First-principles data

[GGA-PBEsol] Al substituting for Co at the coincidence interface between O-terminated α-quartz SiO2(0001) and B20 CoSi(001), 1 solute per 1.54 nm², 8:7 surface unit cell match, twist angle 0°, SiO2 strain 2.9% and 1.8% (remark: not checked against measurements; an idealized interface, with no sites tried inside the SiO2; the partner has distorted; the host has moments that may be an artifact; the interface was relaxed in a higher electronic state): solute segregation energy to the energetically preferred site from a substitutional site in bulk CoSi (negative if bound) = -2.96 eV
[r2SCAN meta-GGA] S substituting for Co at the coincidence interface of B20 CoSi(001) with Ta-terminated WC-type TaN(0001), most open Co site, solute density 1/1.54 nm⁻², coincidence cell 8:21, twist 0°, ε(TaN) = -0.5%, -1.5% (remark: not checked against measurements; an idealized interface, with no sites tried inside the TaN; the host has moments that may be an artifact; the interface was relaxed in a higher electronic state; the solute relaxes over 1 Å off that site): segregation energy relative to a substitutional site in bulk CoSi (negative = favorable segregation) = -2.79 eV